* Ti3TaSi4 [Pmmm]: PBE E_form -0.46 eV atom⁻¹
* Ti₄Al₂CN [P-3m1, no. 164]: PBE E_form -0.97 eV atom⁻¹
* Sr₂ZrPbO₆ [P4mm, no. 99]: LDA (remark: doubtful: it includes the strain energy of another functional's geometry) E_form -2.81 eV atom⁻¹
* WN [P6₃mc, no. 186]: r2SCAN E_form -0.13 eV atom⁻¹; vs observed: WN (phase not stated): formation enthalpy = -24 kJ/mol
* LuSc₂N₃ [Immm, no. 71]: MACE-MPA-0 (machine-learned potential) E_form -1.94 eV atom⁻¹
* CoPd [Imma, no. 74]: PBE E_form 0.09 eV atom⁻¹
* NaCu₇O₄ [C2/m, no. 12]: MACE-MPA-0 (machine-learned potential) E_form -0.62 eV atom⁻¹
* Ga4SbAs3 [P-43m]: PET-MAD-S 1.6+D3(BJ) (machine-learned potential) E_form -0.36 eV atom⁻¹